{"formula": "hexagonal Ca3As2P", "sg": "P-62m, hexagonal", "xc": "DFT-r2SCAN", "atomic volume [A^3/atom]": 25.5}
{"formula": "trigonal SrBi2O6", "sg": "P-31m, trigonal", "xc": "an optimally tuned hybrid with spin-orbit coupling", "calculated band gap [eV]": 3.28, "measured": "optical gap 2.0 eV (diffuse reflectance)"}
{"formula": "tetragonal LaPt3Si(110) surface", "sg": "P4mm, tetragonal", "xc": "DFT-r2SCAN", "work function Φ [eV]": 3.79}
{"formula": "Ti3SnO8", "sg": "P2", "xc": "r²SCAN+U+rVV10", "incompressibility [GPa]": 223}